Formula & Space group & Method & Result \\
\hline
orthorhombic intermetallic W$_{2}$IrNi & No. 25 & r2SCAN & heat of formation -0.10 eV/atom \\
orthorhombic intermetallic W$_{5}$Ru & No. 65 & r2SCAN & mean atomic volume 15.6 Å³ per atom \\